Within one-shot HSE06 on r2SCAN+rVV10 orbitals and geometries, a free-standing ZrO₂ slab (parent phase: polar orthorhombic Pca21, orientation: (101), cation layers: 8) (polar c axis, -1.5% in-plane biaxial strain, 1 OH⁻ on the P+ face and 1 H⁺ on the P− face per 36 Å²) (remark: not checked against measurements; the bare film is only metastable; sensitive to the arrangement of H) is found to have a change in ionisation energy from the bare film (from the bulk band edge, mean of both faces) of -0.37 eV.
a theta-Al₂O₃ (001) slab model (space group C2/m, 6 cation layers, no substrate) (planes indexed in a 11.8 × 2.9 × 5.6 Å lattice, (2×1) surface mesh, loading of 1 H₂O/34 Å² on each face) was studied in r2SCAN+rVV10 (remark: not checked against measurements; sensitive to the arrangement of H), where its change in ionisation energy from the bare film (from the bulk band edge, mean of both faces) equals -3.13 eV.
Within one-shot HSE06 on r2SCAN+rVV10 orbitals and geometries, a free-standing Hf₀.₅Zr₀.₅O₂ slab (parent phase: polar orthorhombic Pca21, orientation: (111), cation layers: 5) (polar c axis, alternating Hf/Zr planes, 4 × (O → NH) per 45 Å² surface cell on each side) (remark: not checked against measurements; sensitive to the arrangement of H) is found to have a change in ionisation energy from the bare film (from the bulk band edge, mean of both faces) of -1.86 eV.